Calculated properties

1. *CH3C(CH)O + *O → *CH3C(C)O + *OH on Rh(111): r2SCAN+rVV10//rev-vdW-DF2 (remark: the same calculation in rev-vdW-DF2 missed its lab check; the slab's lower magnetic state isn't used) activation barrier from the separately adsorbed reactants 1.53 eV
2. Langmuir–Hinshelwood step Al(CH3)3Cl* + MoO2Cl* → Al(CH3)2Cl* + MoO2(CH3)Cl* on Mo(111): optB88-vdW//rev-vdW-DF2 (remark: the same calculation in rev-vdW-DF2 missed its lab check; close to its periodic image, so may depend on the cell's size; the barrier may be far too high, as the path may not begin at the reactant's lowest pose; only an estimate, as no saddle converged; further bonds break past the saddle) activation barrier from the separately adsorbed reactants 0.81 eV
3. *CH3CC + *O → *CH2CC + *OH on Cu(111): r2SCAN+rVV10//rev-vdW-DF2 (remark: the same calculation in rev-vdW-DF2 missed its lab check) activation barrier from the separately adsorbed reactants 0.58 eV
4. *CH3C(O)O + *O → *CH2C(O)O + *OH on Ir(211): RPBE//rev-vdW-DF2 activation barrier from the separately adsorbed reactants 2.49 eV
5. reaction MoH2Cp2* + H* → MoH2(Cp)* + CpH* on Si-terminated Mo3Si(110): RPBE//rev-vdW-DF2 (remark: the saddle is only one stage's, and another may be higher; DFT didn't follow the whole path) activation barrier from the separately adsorbed reactants 0.80 eV
6. the reaction cyclo[C(CH2CH2)CH(O)CHCHCHCH]* + O* → cyclo[C(CH2CH)CH(O)CHCHCHCH]* + OH* on Ru(10-11): optB88-vdW//rev-vdW-DF2 (remark: the same calculation in rev-vdW-DF2 missed its lab check) activation barrier from the separately adsorbed reactants 1.31 eV
7. Ti(NH)Cl3* + H* → Ti(NH)Cl2* + HCl* on TiN(100) (N/Ti termination): optB88-vdW//rev-vdW-DF2 (remark: the same calculation in rev-vdW-DF2 missed its lab check; only an estimate, as no saddle converged; a reactant or product has no intact minimum) activation barrier from the separately adsorbed reactants 2.83 eV
8. the reaction AlCl3* + NiCl2* → AlCl4* + NiCl* on Al/Ni-terminated NiAl(110): rev-vdW-DF2 (remark: this method missed its lab check; only an estimate, as no saddle converged; further bonds break past the saddle; the top lies below the separated reactants or products) activation barrier from the separately adsorbed reactants 0.30 eV
9. reaction H2* + Cl* → HCl* + H* on Si-terminated C49-TiSi2(021) (axes a < c < b): rev-vdW-DF2 (remark: this method missed its lab check) activation barrier from the separately adsorbed reactants 1.40 eV
10. the reaction IrCl(CO)3* + AlI2* → Ir(CO)3* + AlClI2* on Al/Ir-terminated IrAl(110): optB88-vdW//rev-vdW-DF2 (remark: the same calculation in rev-vdW-DF2 missed its lab check; only an estimate, as no saddle converged; the top lies below the separated reactants or products) activation barrier from the separately adsorbed reactants -0.11 eV
11. *WBr5 + *Zn → *WBr4 + *ZnBr on W(110): optB88-vdW//rev-vdW-DF2 (remark: the same calculation in rev-vdW-DF2 missed its lab check; only an estimate, as no saddle converged) activation barrier from the separately adsorbed reactants 0.20 eV
12. the reaction Al(N(CH3)2)* + H* → Al* + HN(CH3)2* on Al/Rh-terminated RhAl(110): optB88-vdW//rev-vdW-DF2 (remark: the same calculation in rev-vdW-DF2 missed its lab check; the saddle is only one stage's, and another may be higher; DFT didn't follow the whole path) activation barrier from the separately adsorbed reactants 1.19 eV